DFT results

Formula, Space group, System, Method, Electron effective mass [electron masses]
Pb2Ti4O9F2, C2/m, "+2% biaxial strain in the (010) plane, other dimensions held", optB88-vdW, 1.56